1. amorphous In-Zn oxide (In:Zn = 5:1), In atom (with a share of the trapped electrons; neighbours O at 2.04, 2.13, 2.16 and 2.38 Å; nearest metal In at 2.83 Å; 2.45 Å from the defect) at interstitial H (charge -1; as a hydroxyl; nearest metals In at 2.4 Å, Zn at 2.5 Å, In at 2.7 Å, In at 2.9 Å and In at 2.9 Å): DFT-r2SCAN (remark: such values missed their lab check, which had only other elements; a learned potential made the glass; it may ionize in a larger cell; metals trap two of the electrons, and in HSE06 such forms are almost never as stable as charge +1; the sign means little, as η is near 1) quadrupole coupling C_Q of ¹¹⁵In 185 MHz, field-gradient asymmetry η 0.82
2. amorphous InZnO_x (In/Zn = 1/2), In atom (bonded to 6 O; 3.31 Å from the defect) at interstitial H (charge -1; as a hydroxyl; nearest metals Zn at 2.2 Å, In at 2.5 Å, Zn at 2.5 Å, Zn at 2.6 Å and Zn at 2.7 Å): DFT-r2SCAN (remark: such values missed their lab check, which had only other elements; a learned potential made the glass; it may ionize in a larger cell; metals trap two of the electrons, and in HSE06 such forms are almost never as stable as charge +1; includes a lasting rearrangement of the glass) quadrupole coupling C_Q of ¹¹⁵In -98 MHz, field-gradient asymmetry η 0.77
3. amorphous InZnO_x (In/Zn = 2/1), In atom (bonded to 5 O; to 6 O without the defect; 2.24 Å from the defect) at an O vacancy with one H 3.8 Å away (charge -1; as H on metal; the missing O was bonded to 3 In and 1 Zn; the metals nearest to the vacant site are Zn at 1.8 Å, In at 1.8 Å, In at 2.2 Å, Zn at 2.9 Å and In at 3.2 Å): DFT-r2SCAN (remark: such values missed their lab check, which had only other elements; a learned potential made the glass; it may ionize in a larger cell; metals trap two of the electrons, and in HSE06 such forms are almost never as stable as charge +1) quadrupole coupling C_Q of ¹¹⁵In 261 MHz, field-gradient asymmetry η 0.63
4. amorphous In-Ga-Zn-O (In:Ga:Zn = 3:2:1), In atom (bonded to 6 O; to 5 O without the defect; 3.76 Å from the defect) at interstitial H (charge -1; as a hydroxyl; nearest metals Ga at 2.4 Å, In at 2.8 Å, Zn at 2.9 Å, Zn at 3.0 Å and Ga at 3.6 Å): DFT-r2SCAN (remark: such values missed their lab check, which had only other elements; a learned potential made the glass; it may ionize in a larger cell; metals trap two of the electrons, and in HSE06 such forms are almost never as stable as charge +1; includes a lasting rearrangement of the glass) quadrupole coupling C_Q of ¹¹⁵In -176 MHz, field-gradient asymmetry η 0.53
5. amorphous In-Ga-Zn-O (In:Ga:Zn = 3:1:1), In atom (bonded to 6 O; 2.81 Å from the defect) at interstitial H (charge -1; as a hydroxyl; nearest metals Ga at 2.4 Å, Zn at 2.5 Å, In at 2.6 Å, In at 2.8 Å and In at 2.9 Å): LAK on r²SCAN geometries (remark: such values missed their lab check, which had only other elements; a learned potential made the glass; it may ionize in a larger cell; metals trap two of the electrons, and in HSE06 such forms are almost never as stable as charge +1; includes a lasting rearrangement of the glass) quadrupole coupling C_Q of ¹¹⁵In -209 MHz
6. amorphous In-Ga-Zn-O (In:Ga:Zn = 3:1:2), In atom (bonded to 6 O; 3.72 Å from the defect) at interstitial H (charge -1; as a hydroxyl; nearest metals Zn at 2.6 Å, In at 2.8 Å, Ga at 2.8 Å, In at 2.8 Å and Zn at 2.9 Å): DFT-r2SCAN (remark: such values missed their lab check, which had only other elements; a learned potential made the glass; it may ionize in a larger cell; metals trap two of the electrons, and in HSE06 such forms are almost never as stable as charge +1) quadrupole coupling C_Q of ¹¹⁵In 189 MHz, field-gradient asymmetry η 0.03
7. amorphous In-Ga-Zn-O (In:Ga:Zn = 1:2:1), In atom (bonded to 5 O at 1.99 to 2.30 Å), pristine structure from quench run 8: r²SCAN with semicore states (remark: such values missed their lab check, which had only other elements; a learned potential made the glass; the sign means little, as η is near 1) quadrupole coupling C_Q of ¹¹⁵In -332 MHz
8. In<sub>2</sub>O<sub>3</sub> with an amorphous structure, In atom (bonded to 5 O; 3.25 Å from the defect) at interstitial H (charge -1; as a hydroxyl; nearest metals In at 2.6 Å, In at 2.7 Å, In at 2.7 Å, In at 2.8 Å and In at 2.9 Å): DFT-r2SCAN (remark: such values missed their lab check, which had only other elements; a learned potential made the glass; it may ionize in a larger cell; metals trap two of the electrons, and in HSE06 such forms are almost never as stable as charge +1; includes a lasting rearrangement of the glass) quadrupole coupling C_Q of ¹¹⁵In 185 MHz, field-gradient asymmetry η 0.02